First-principles data

crystal  space group  case  theory  remark  result
Si (silicon)  Fd-3m  Al substituting for Si at the 90° Shockley partial, Burgers vector 1/6⟨112⟩, line along ⟨110⟩, glide plane (111), core structure: glide set, with the double-period reconstruction, one defect per 15.4 Å of line  r²SCAN  -  nearest-neighbor distance of Al at the dislocation core, charge state -1 2.44 Å; Löwdin atomic charge of Al at the dislocation core (defect charge state -1) 0.04 e; distance of the lowest-energy site from the dislocation core centre, charge state -1 4.1 Å; excess Voronoi volume, in the undecorated dislocation core, of the lowest-energy site for defect charge -1 6.6 %
clean (111)B surface of GaAs with 2×2 reconstruction  -  reaction In(CH3)3(g) → In(CH3)2* + CH3* (dissociative adsorption) at two atoms of one trimer (bare As and bare As), cell cross-section 1.66 nm² parallel to the surface  rev-vdW-DF2//r²SCAN+rVV10  r2SCAN+rVV10 missed its lab check on barriers  activation barrier relative to the adsorbed state 1.17 eV; ETS − E(separated reactants) 0.67 eV; overall reaction barrier, maximum energy rise from any state to a subsequent state 1.17 eV